We ran r2SCAN with HSE06 band edges on Ir on Al's site in Ga3AlP4 (P-43m) (an ordered alloy) (remark: a charge may not be stable; a further charge may be stable) and found that its lowest charge state that is stable is -2 e. We ran DFT (r2SCAN) on Mo on the Co site at the CSL interface between Si-terminated CoSi2(111) and Ru(0001) (0.86 nm² of interface per solute atom, supercell with 7:13 surface cells, rotation angle 5.2°, in-plane strains in Ru of 2% and 2%) (remark: not checked against measurements; an idealized interface, with no sites tried inside the Ru; the conductor would break within itself first) and found that its free-surface segregation energy from its most stable form, off the lattice sites beside an empty Co site, in bulk CoSi2 (negative if bound) (solute on the CoSi2 fracture surface) is -0.78 eV. When an O atom (bonded to 2 In and 1 Ga; 2.61 Å from the defect) at an O vacancy holding one H (charge -1; as H on metal; the missing O was bonded to 4 In; nearest metals In at 1.8 Å, In at 1.9 Å, In at 2.1 Å, In at 2.8 Å and Ga at 3.7 Å) in amorphous In-Ga-Zn-O (In:Ga:Zn = 5:1:3) is calculated with LAK on r2SCAN geometries (remark: such values missed their lab check; a learned potential made the glass; it may ionize in a larger cell; metals trap two of the electrons, and in HSE06 such forms are almost never as stable as charge +1), the C_Q (e²qQ/h) of ¹⁷O is 5.47 MHz. When the reaction Zr-O + HBr → Zr-Br + H-O of one molecule with one Zr-O bond in ZrO2 (amorphous) (for cleavage of one 1.96 Å bond selected for a low transition-state energy, where the attacked Zr has 6 O neighbors and the departing O has 2 Zr neighbors, with an Zr–O–Zr angle of 146°) is calculated with r2SCAN on r2SCAN+rVV10 geometries (remark: not checked against measurements; a learned potential made the glass; other bonds change too; the search is unsure in glasses with a metal), the E(pre-reaction complex) − E(empty glass) − E(free molecule) is 1.65 eV. When an ordered monolayer of the alkene C14H28 (C-H* + R-CH=CH2 → C-CH2CH2R*, R = dodecyl) on H-terminated diamond(111), with one H on each top C atom (molecular coverage 3.65 nm⁻², 1 per periodic cell) is calculated with rev-vdW-DF2 (remark: not checked against measurements), the monolayer formation energy per molecule from the uncoated substrate and the vapor (negative values favorable) is -1.21 eV and the grafting energy per unit area from the vapour onto the ungrafted surface (negative = favourable) is -4.4 eV/nm². We ran hybrid DFT (HSE06) on a substitutional Ti impurity at the Hf site complexed with a substitutional Zr impurity at the Hf site (TiHf–ZrHf) in monoclinic HfO2 (P21/c, monoclinic) (charge -1, spin 1/2, about C1 symmetry, nucleus: O with 1 Ti at 2.03 Å, 1 Zr at 2.03 Å and 1 Hf at 2.09 Å, 2.03 Å from the atom with the most spin) and found that its isotropic part of the ¹⁷O hyperfine tensor is 4.49 MHz, its anisotropic part b of the ¹⁷O hyperfine interaction (A∥ = a_iso + 2b) is -1.76 MHz, its nuclear quadrupole coupling constant of ¹⁷O is -1.11 MHz, its η is 0.66, its spin density integrated over the atom's Voronoi cell is 0.013 electrons and its s contribution to the site's PAW-sphere spin magnetisation is -0.001 electrons. We ran PBE0-D3(BJ)//ωB97X-D3(BJ) on the reactant complex of the gas-phase protolysis Hf(NH2)Cl3 + NH3 → Hf(NH2)2Cl2 + HCl (singlet) (remark: not checked against measurements) and found that its ΔH(298 K) relative to separated reactants is -88.4 kJ mol⁻¹. When water attack on SiH(SiH3)F-H (a cluster analogue of silicon) with Si–H bond rupture in aqueous media (3 additional explicit water molecules, pure water, associative mechanism) is calculated with r2SCAN-D4/SMD//B3LYP-D4 (remark: this method missed its lab check; in ωB97M-V/SMD it lies below a neighboring minimum, so is no barrier from that side), the Gibbs free energy of the first transition state (Si-O bond formation and 2 H transfers) relative to the separated reactants at 25 °C is 51.4 kJ mol⁻¹. We ran HSE06 ΔSCF on r2SCAN+rVV10 geometries on a surface Ge atom (bonded to 3 Ge, and to Si of the adsorbate; 1.6 Å below the adsorbate-free surface's top heavy atom) beside reacted Si2H6 (split into H3OSi (with OH from the slab, on Ge) and H4Si (with no bond to the surface)) on Ge(100)-(2×1), with one OH and one H on each dimer, and every OH on the same side of the row (coverage 0.78 per nm²) (remark: its lab check passed, but had no case like this; a 3p hole stands in for the 3d one; other products may be lower) and found that its Ge 3d5/2 core ionization energy (relative to the vacuum level of the surface with no adsorbate, calibrated using one experimental peak) is 33.90 eV and its ΔBE(Ge 3d5/2) vs. the substrate peak is -0.05 eV. When C at a substitutional site complexed with a F interstitial (C_Si–F_i) in Si (M_tot = 1 μ_B at q = 0, M_tot = 0 μ_B at q = -1, metastable state at q = -1) is calculated with DD-r2SCAN + one-dimensional multiphonon theory with HSE06 coupling (remark: one charge is never the lowest (negative U); one charge would lose its carrier to a band; such values missed their lab check badly, and real capture can be far faster), the electron capture cross section by direct multiphonon emission at 300 K for the defect in charge state 0 is 6.2e-16 cm². We ran LAK on r2SCAN geometries on an In atom (neighbours O at 2.06, 2.07, 2.12, 2.12 and 2.40 Å; nearest metal Ga at 3.17 Å; 3.98 Å from the defect) at an O vacancy with one H 2.4 Å away (charge 0; as H on metal; the missing O was bonded to 3 In and 1 Ga; the metals nearest to the vacant site are Ga at 1.6 Å, In at 2.3 Å, In at 2.5 Å, In at 3.6 Å and Ga at 3.8 Å) in amorphous In-Ga-Zn-O (In:Ga:Zn = 3:1:1) (remark: not checked against measurements; a learned potential made the glass; it may ionize in a larger cell; the isotropic part lacks core polarization; this form is never the stable one in HSE06) and found that its ¹¹⁵In hyperfine tensor average (Axx + Ayy + Azz)/3 is 114 MHz, its ¹¹⁵In hyperfine interaction along the principal axis of weakest coupling is 111 MHz, its ¹¹⁵In A-tensor principal value (middle by absolute value) is 111 MHz and its largest-magnitude principal value of the ¹¹⁵In hyperfine tensor is 121 MHz. When InP (P63mc) (wurtzite structure, in shear on (10-10) along [-12-10], other stresses relaxed) is calculated with DFT (PBEsol) (remark: not checked against measurements), the critical engineering shear strain at the stress peak is 24.5 %. We ran LAK on r2SCAN geometries on an O atom (bonded to 4 In at 2.12 to 2.31 Å) in amorphous In-Zn oxide (In:Zn = 5:1) (defect-free, quenched sample 7) (remark: such values missed their lab check; a learned potential made the glass) and found that its C_Q (e²qQ/h) of ¹⁷O is 2.62 MHz. When one impact of a neutral 5 eV F atom on amorphous SiO2 with 1.4 free OH per nm² (incident along the normal, on a line that passes 0.34 Å from O 0.6 Å below the top and 1.46 Å from Si 1.2 Å below the top, slab at 0 K) is calculated with r2SCAN molecular dynamics (remark: the total energy wasn't well conserved; one trajectory, not a mean; a learned potential made the glass), the max. recoil energy (target O atoms) is 3.84 eV, the max. recoil energy (target Si atoms) is 1.24 eV and the max. recoil energy (target H atoms) is 0.39 eV. We ran r2SCAN with semicore states on an In atom (bonded to 5 O at 2.07 to 2.14 Å) in amorphous In-Ga-Zn-O (In:Ga:Zn = 1:4:1) (defect-free quenched configuration #6) (remark: such values missed their lab check, which had only other elements; a learned potential made the glass) and found that its C_Q (e²qQ/h) of ¹¹⁵In is 280 MHz. We ran r2SCAN with semicore states on a Ga atom (bonded to 4 O at 1.77 to 1.93 Å) in amorphous Ga-Zn oxide (Ga:Zn = 5:1) (defect-free, quenched sample 3) (remark: such values missed their lab check; a learned potential made the glass) and found that its ⁷¹Ga quadrupole coupling constant (C_Q) is -35.8 MHz. When C substituting for O, with F added, near the a-Al2O3/a-InGaZnO4 interface (6.3 Å into the a-InGaZnO4 from interface 2) is calculated with hybrid DFT (HSE06) (remark: one site in one model; includes a wider rearrangement of the stack; a lower state of another sort isn't counted; an unsure charge correction; its depth differs with its charge; not checked against measurements), the F dissociation energy to interstitial F 6.3 Å into a-InGaZnO4, EF at the VBM of a-InGaZnO4 is 0.25 eV, the binding energy relative to interstitial F 6.3 Å into amorphous InGaZnO4, bound positive, midgap Fermi level of amorphous InGaZnO4 is 0.25 eV and the F binding energy relative to interstitial F 6.3 Å into a-InGaZnO4, positive if bound, EF at the CBM of a-InGaZnO4 is 1.03 eV. When F on O's site next to Si on In's site in bixbyite In2O3 (Ia-3) (charge +2, C1 symmetry) is calculated with DFT (r2SCAN), the mean separation of the defect's silicon atom from 4 neighbouring oxygen atoms is 1.690 Å, the mean separation of the defect's fluorine atom from 3 neighbouring indium atoms is 2.199 Å and the total magnetic moment (spin contribution) is 0 μ_B. We ran LAK on r2SCAN geometries on an In atom (bonded to 6 O; 3.46 Å from the defect) at an O vacancy (charge +2; the missing O was bonded to 3 In; nearest metals In at 2.4 Å, In at 2.5 Å, Zn at 2.8 Å, In at 3.2 Å and In at 3.4 Å) in amorphous InZnO_x (In/Zn = 2/1) (remark: such values missed their lab check, which had only other elements; a learned potential made the glass) and found that its C_Q (e²qQ/h) of ¹¹⁵In is -145 MHz. We ran rev-vdW-DF2 on SiBr2N(CH3)2* → N(CH3)2* + SiBr2* on the Sc/Si-terminated ScSi(010) surface (lattice parameters c < a < b) (remark: not checked against measurements) and found that its ΔE of reaction with adsorbates at infinite separation is -0.62 eV. We ran hybrid DFT (HSE06) on interstitial Ar (Ar_i) diffusion in theta-Al2O3 (path: the lowest for long-range travel along one line, charge 0) (remark: not checked against measurements) and found that its lowest principal component of the activation elastic dipole tensor, transition state minus the orientation average of the ground state (positive if the crystal expands) is -5.8 eV, its intermediate principal value of the saddle-point elastic dipole tensor relative to the orientation-averaged ground state (positive = expansive) is -0.2 eV and its largest eigenvalue of ΔPij = Pij(saddle) − ⟨Pij(ground state)⟩ averaged over orientations (positive for lattice expansion) is 7.2 eV. When the 18 Ga atoms in amorphous In-Ga-Zn-O (In:Ga:Zn = 1:1:2) (defect-free quenched configuration #7) is calculated with LAK on r2SCAN geometries (remark: such values missed their lab check; a learned potential made the glass), the ⁷¹Ga C_Q magnitude averaged over all sites is 15.8 MHz and the mean absolute ⁷¹Ga quadrupolar coupling constant C_Q over the 17 sites coordinated by 4 O atoms is 15.5 MHz. We ran optB88-vdW//rev-vdW-DF2 on the reaction N2H4* → NH2NH* + H* on Ir(211) precovered with 9.1 NH per nm² (1.09 nm² cell) (remark: the same calculation in rev-vdW-DF2 missed its lab check on clean surfaces' barriers; the layer rearranges into a higher form than its reference, and a lower one may exist) and found that its activation barrier relative to the adsorbed reactant is 1.33 eV, its reverse activation barrier from the separately adsorbed products is 0.91 eV and its TS energy shift, covered minus clean surface, gas-referenced is 1.39 eV. We ran r2SCAN on r2SCAN+rVV10 geometries on a Si atom (bonded to 3 H and N) of intact adsorbed SiH3(NiPr2) on bare anatase-phase TiO2 (101) substrate (coverage = 0.86/nm2) and found that its Bader atomic charge q(Si) in the electronic ground state is 2.75 e, its Bader charge on core-ionised Si, counting the hole's positive charge is 2.12 e and its ΔN_Bader of the adsorbate (core-hole state minus ground state, overestimates charge transfer) is 0.11. When the SiH4* → SiH3* + H* step on Si-terminated t-WSi2(112) at a N(CH3)2 precoverage of 4.0 nm⁻² (in-plane cell area 1.24 nm²) is calculated with optB88-vdW//rev-vdW-DF2 (remark: the same calculation in rev-vdW-DF2 missed its lab check on clean surfaces' barriers), the activation barrier relative to the adsorbed reactant is 0.83 eV, the reverse activation barrier from the separately adsorbed products is 1.47 eV and the ETS − E(gas-phase reactant) is 0.51 eV. We ran RPBE//rev-vdW-DF2 on CH3C(O)CC(CH3)O on the Al/Rh-terminated (110) surface of RhAl at an initial O coverage of 5.9 atoms nm⁻² (in-plane cell area 1.01 nm²) (remark: the same calculation in rev-vdW-DF2 missed its lab check on clean surfaces; the surface itself rearranges) and found that its formation energy relative to CH4(g), H2O(g) and H2(g) is 6.44 eV and its coverage-induced change in adsorption energy from the clean surface (positive if weaker) is 0.05 eV. When In on Si's site in RhSi (Pnma) (rich limits set by the pure elements or spontaneous vacancies, ignoring other compounds) is calculated with RPBE on r2SCAN geometries (remark: not checked against measurements), the In impurity formation energy in the Rh-rich limit, referenced to bulk In is 0.38 eV and the In impurity formation energy in the Si-rich limit, referenced to bulk In is 1.96 eV. When a Ga atom (neighbours O at 1.87, 1.91, 1.92 and 1.99 Å; H at 1.80 Å; nearest metal Zn at 2.84 Å; 1.8 Å from the defect) at interstitial H (charge -1; as H on metal; nearest metals Ga at 1.8 Å, In at 1.9 Å, Ga at 2.6 Å, In at 2.8 Å and Zn at 3.5 Å) in amorphous InGaZnO4 cooled from the melt at 3 K/ps is calculated with LAK ΔSCF on r2SCAN geometries (remark: not checked against measurements; a learned potential made the glass; usually not the lowest form at this charge; includes a lasting rearrangement of the glass; without the cell's charged background, about 0.2 eV higher per unit of positive charge), the Ga 2p core-level binding energy shift relative to the Ga average in the defect-free film is -0.16 eV. When a surface Ru atom (bonded to O and 9 Ru, and to Mo of the adsorbate; 1.1 Å below the adsorbate-free surface's top heavy atom) beside intact adsorbed Mo(C6H6)2 on O-precovered Ru(0001) (0.25 ML, hcp sites, 2×2) (coverage = 0.99/nm2) is calculated with RPBE ΔSCF on r2SCAN+rVV10 geometries (remark: its lab check passed, but had no case like this; partly dissociated, with a bond stretched by over 18%; at best metastable, as a reacted form is lower; a bond of the surface opens), the Ru 3d5/2 BE (vs. EF, one-point calibration to experiment) is 280.00 eV and the ΔBE(Ru 3d5/2) vs. the substrate peak is 0.00 eV. When Sr/Mo co-substituted Pca2₁ HfO2 (Sr on 6.25% of cation sites, Mo on 6.25% of cation sites) (fully relaxed, single Hf28Sr2Mo2O64 SQS) is calculated with DFT (PBEsol) (remark: not checked against measurements), the unit-cell edge length a is 5.248 Å, the cell parameter b is 5.050 Å and the c lattice parameter is 5.075 Å. We ran LAK on r2SCAN geometries on a Zn atom (bonded to 4 O at 1.92 to 2.21 Å) in amorphous GaZnO_x (Ga/Zn = 1/2) (defect-free quenched configuration #3) (remark: such values missed their lab check; a learned potential made the glass) and found that its ⁶⁷Zn quadrupole coupling C_Q (eQV_zz/h) is 28.3 MHz. We ran r2SCAN+rVV10 on rescaled rev-vdW-DF2 geometries on interstitial O in the Pd(111) subsurface (O adlayer at 15.1 at./nm² (9 at./cell), most weakly held atom buried at its energetically preferred site no more than 2.15 Å down, rest of the layer still on the surface) (remark: the same calculation in rev-vdW-DF2 missed its lab check on pure metals; a host atom moved far off its site; metastable, as a structure with a displaced host atom lies over 1 eV lower; reference state: metastable, as a structure with a displaced host atom lies over 1 eV lower) and found that its energy relative to adsorbed O is -1.16 eV.